| Compound | System | Method | Remark | Result |
|---|---|---|---|---|
| gaseous Ru(C2H5)Cl3 | - | ωB97M-V//ωB97X-D3(BJ) | a ground state's spin is unsure | multiplicity of the electronic ground state 1 |
| reaction Ru(EtCp)* → Ru(cyclo[C(CHCH3)CHCHCHCH])* + H* on Ru(0001) | - | harmonic transition-state theory on rev-vdW-DF2 | this method missed its lab check on barriers; an adsorbate's ring lies on the surface, and has nearly left its metal | log10 k_b (s⁻¹ per site, unit coverages) at 300 °C 5.7 |
| SiHCl3 adsorbed on Co/Si-terminated CoSi(100) precovered with 13.7 Si per nm² | 1.17 nm² cell | rev-vdW-DF2 | - | Cl–Si bond distance in the adsorbate 2.05 Å; Si–H bond distance in the adsorbate 1.48 Å |
| clean GaN(10-10) | band of the symmetric C-H stretch of CH3 bonded to Si (the lower in wavenumber of 2 such; one mode per cell) at the reacting site after the step SiMe3(NMe2) → SiMe3* + NMe2*, 1.0 nm² supercell | r²SCAN+rVV10 | not checked against measurements; the product may have lower forms | integrated IR absorption intensity per cell, polarised along the surface normal 4.1 km/mol |
| (2×1)-reconstructed Si0.5Ge0.5(100) surface with each dimer atom terminated by one chlorine atom | etch step (*Si)2SiCl2 + HCl(g) → (*Si)SiCl3 + *SiH (HCl breaking the Si-Si back bond; once the site has reacted with 1 HCl), Si site, nearest neighbors before the step: Cl 2.06 Å, Cl 2.07 Å, Si 2.36 Å, Si 2.38 Å, bond broken: 2.38 Å, cell area: 1.22 nm² | RPBE//r²SCAN+rVV10 | not checked against measurements; includes the strain of a crowded layer; one random arrangement of the alloy; other bonds change too | ΔE (separated reactants → product) 1.33 eV |
| amorphous HfO2 film on amorphous InGaZnO4 | O atom (bonded to 1 H at 0.97 Å, 2 Zn at 1.96 to 2.05 Å and 1 Ga at 2.09 Å; bonded to the added H; 1.1 Å into the amorphous InGaZnO4 from the interface) at interstitial H (charge +1; 1.0 Å into the amorphous InGaZnO4 from the interface) in a stack | r²SCAN ΔSCF on HSE06 geometries | atoms' shifts narrowly missed their lab check; one small model of the interface | O 1s core-level shift (CLS) referenced to the same atom in the defect-free cell 2.56 eV |
| amorphous In-Ga-Zn-O (In:Ga:Zn = 1:2:1) | Zn atom (neighbours O at 1.85, 1.88, 2.13 and 2.25 Å; nearest metal Ga at 3.03 Å; 2.21 Å from the defect) at an O vacancy (charge +2; the missing O was bonded to 2 Ga and 2 Zn; nearest metals Ga at 2.1 Å, Zn at 2.2 Å, Zn at 2.5 Å, Ga at 2.6 Å and Ga at 3.4 Å) | r²SCAN ΔSCF | not checked against measurements; a learned potential made the glass; without the cell's charged background, about 0.2 eV higher per unit of positive charge | Zn 2p core-level shift (CLS) from the mean Zn binding energy in the pristine film 0.66 eV |
| gaseous HfO2 | name: hafnium dioxide | CCSD(T)//ωB97X-D3(BJ) | - | EA_adiab 2.10 eV |